Calculated properties

According to PBEsol, HfNbMn2 (space group P4/mmm, #123) has a softest optical mode frequency at q = 0 (negative if unstable) of 100.1 cm⁻¹.
At the vdW-DF2 level, ZrCoGe (space group P4/nmm, #129) shows a softest optical mode frequency at q = 0 (negative if unstable) of 99.44 cm⁻¹.
At the SevenNet-0 (machine-learned potential) level, TaCrN (space group P31m, #157) shows a softest optical mode frequency at q = 0 (negative if unstable) of 85.51 cm⁻¹.
According to PBEsol, Y4Ru3Ni (space group I4/mmm) has a softest optical mode frequency at q = 0 (negative if unstable) of 96.73 cm⁻¹.
According to PBEsol, MgLa2Co2 (space group Immm) has a softest optical mode frequency at q = 0 (negative if unstable) of 82.49 cm⁻¹.
According to SevenNet-l3i5 (machine-learned potential), ScNb2O6 (space group P21/c, #14) has a softest optical mode frequency at q = 0 (negative if unstable) of 30.36 cm⁻¹.
At the PBEsol level, Fe2Pd8Sb (space group C2/m, #12) shows a softest optical mode frequency at q = 0 (negative if unstable) of 78.18 cm⁻¹.
At the PBEsol level, SrMg2H6 (space group P-31m, #162) shows a softest optical mode frequency at q = 0 (negative if unstable) of 64.31 cm⁻¹, a mean high-frequency relative permittivity of 3.796, a zero-frequency electronic refractive index (directional average) of 1.948 and a Δn (ne − no) of -0.052.
According to EAM (force field), MoFe4 (space group I4/m, #87) has a softest optical mode frequency at q = 0 (negative if unstable) of 171.3 cm⁻¹.
According to PBEsol, Ca2MgAsSb (space group Cmc21, #36) has a softest optical mode frequency at q = 0 (negative if unstable) of 61.71 cm⁻¹.
According to PBEsol, CoAu2Zn5 (space group I4/mmm, #139) has a softest optical mode frequency at q = 0 (negative if unstable) of 60.50 cm⁻¹.
At the PET-OMAD-S (machine-learned potential) level, MgV4GaC2 (space group P-6m2, #187) shows a softest optical mode frequency at q = 0 (negative if unstable) of 87.48 cm⁻¹.
According to PET-MAD-S 1.6 (machine-learned potential), Ba2CaF6 (space group Immm) has a softest optical mode frequency at q = 0 (negative if unstable) of 86.90 cm⁻¹.
According to r2SCAN, RuCo4Si5 (space group P4/mmm, #123) has a softest optical mode frequency at q = 0 (negative if unstable) of 81.16 cm⁻¹.
According to PET-OMat-S (machine-learned potential), YAu4Sn (space group P4/mmm, #123) has a softest optical mode frequency at q = 0 (negative if unstable) of 39.53 cm⁻¹.
At the PBEsol level, BaSr3S4 (space group P4/mmm) shows a softest optical mode frequency at q = 0 (negative if unstable) of 52.90 cm⁻¹.